Simulation summary

At the r²SCAN+rVV10 level, the (111) face of C<sub>22</sub>H<sub>24</sub>CuN<sub>4</sub>O<sub>4</sub> (space group P-1) (outermost layer a half-occupied layer of H, subsurface a half-occupied layer of H and H) shows a γ<sub>surf</sub> of 0.3 J m-2.
According to r²SCAN+rVV10, the (010) face of ZnSrBaAs<sub>2</sub> (space group Cmc2<sub>1</sub>) (outermost layer Ba, subsurface As) has a γ<sub>surf</sub> of 0.8 J m-2.
According to r²SCAN+rVV10, the (010) face of Ga<sub>2</sub>BaSe<sub>4</sub> (space group Cccm) (outermost layer a half-occupied layer of Ba, subsurface Se) has a γ<sub>surf</sub> of 0.5 J m-2.
According to r²SCAN, the (20-1) face of CoY<sub>3</sub>Si<sub>3</sub> (space group C2/m) (outermost layer Y, subsurface Y and YSi) has a γ<sub>surf</sub> of 1.0 J m-2.
According to r²SCAN, the (010) face of OsSbS (space group P2<sub>1</sub>/c) (outermost layer SbS, subsurface Os) has a γ<sub>surf</sub> of 1.2 J m-2.
According to r²SCAN, the (100) face of Ca<sub>2</sub>NF (space group Fd-3m) (outermost layer Ca, subsurface NF) has a γ<sub>surf</sub> of 0.7 J m-2.
According to r²SCAN, the (010) face of GaZn<sub>3</sub>Ca<sub>2</sub> (space group Cm) (outermost layer GaZn3Ca2, subsurface GaZn3Ca2) has a γ<sub>surf</sub> of 1.0 J m-2.
According to r²SCAN, the (101) face of PuOF (space group P4/nmm) (outermost layer OF, subsurface Pu) has a γ<sub>surf</sub> of 0.8 J m-2.
According to r²SCAN+rVV10, the (210) face of BeCd<sub>4</sub>Se<sub>5</sub> (space group I-4) (outermost layer Se, subsurface Cd<sub>4</sub>BeSe<sub>3</sub>) has a γ<sub>surf</sub> of 0.5 J m-2.
At the r²SCAN+rVV10 level, the (011) surface of C9H9ClCuN5 (space group P-1) (ending in H over H and CH) shows a γ<sub>surf</sub> of 0.1 J m-2.
At the r²SCAN+rVV10 level, the (10-1) face of ScBiS<sub>3</sub> (space group P2<sub>1</sub>/m) (outermost layer S, subsurface ScS) shows a γ<sub>surf</sub> of 0.5 J m-2.
At the r²SCAN level, the (100) surface of MgTaCoIr (space group F-43m) (ending in half a plane of CoIr over MgTa) shows a γ<sub>surf</sub> of 2.8 J m-2.
According to r²SCAN, the (110) face of CsSbO<sub>2</sub> (space group C2/c) (outermost layer Cs, subsurface O) has a γ<sub>surf</sub> of 0.2 J m-2.
At the r²SCAN level, the (001) surface of Ba3IrO6 (space group C2/m) (ending in half a plane of Ba over O) shows a γ<sub>surf</sub> of 0.8 J m-2.
At the r²SCAN+rVV10 level, the (001) face of Cd<sub>3</sub>Mg<sub>2</sub>Se<sub>5</sub> (space group I-4m2) (outermost layer a half-occupied layer of Cd, subsurface Se, Mg, Se, Cd, Se and Cd) shows a γ<sub>surf</sub> of 0.6 J m-2.
At the r²SCAN level, the (10-10) surface of Fe(IO3)3 (space group P63) (ending in O over O, I and O) shows a γ<sub>surf</sub> of 0.4 J m-2.
At the r²SCAN+rVV10 level, the (100) face of GeSiS<sub>3</sub> (space group P2<sub>1</sub>/c) (outermost layer S, subsurface Si) shows a γ<sub>surf</sub> of 0.1 J m-2.
At the r²SCAN level, the (110) face of L21 InZrCu<sub>2</sub> (outermost layer InZrCu2, subsurface InZrCu2) shows a γ<sub>surf</sub> of 1.6 J m-2.
At the r²SCAN level, the (100) face of Sc<sub>4</sub>TeS<sub>2</sub> (space group Cmcm) (outermost layer Sc<sub>4</sub>TeS<sub>2</sub>, subsurface Sc<sub>4</sub>TeS<sub>2</sub>) shows a γ<sub>surf</sub> of 1.2 J m-2.
At the r²SCAN level, the (100) face of Mo<sub>3</sub>Nb<sub>2</sub>Ta (space group P4/mmm) (outermost layer a half-occupied layer of Mo, subsurface TaNb<sub>2</sub>) shows a γ<sub>surf</sub> of 3.3 J m-2.
According to r²SCAN+rVV10, the (10-12) face of InGeSe<sub>3</sub> (space group P-31m) (outermost layer Se, subsurface Se, InGe, Se and Se) has a γ<sub>surf</sub> of 0.3 J m-2.
At the r²SCAN level, the (10-1) face of Zn<sub>3</sub>Ni<sub>2</sub>La<sub>4</sub> (space group P2/m) (outermost layer Ni, subsurface La) shows a γ<sub>surf</sub> of 0.8 J m-2.
At the r²SCAN level, the (11-20) face of Chevrel-phase Mo<sub>6</sub>BaS<sub>8</sub> (outermost layer S, subsurface MoS) shows a γ<sub>surf</sub> of 0.5 J m-2.
According to r²SCAN, the (001) face of Mo<sub>2</sub>Gd<sub>2</sub>C<sub>3</sub> (space group C2/m) (outermost layer Mo, subsurface C) has a γ<sub>surf</sub> of 1.7 J m-2.